| crystal | system | functional | remark | barrier to migrate 10 Å from its lowest site [eV] |
|---|---|---|---|---|
| nickel interstitial in amorphous Zr2Al2O7 | total charge 0, sample mean over the set of cells | HSE06 on r2SCAN geometries | not checked against measurements; a learned potential made the glass; charge or spin leaves the guest in some cells; an electronic state is unsure | 1.84 |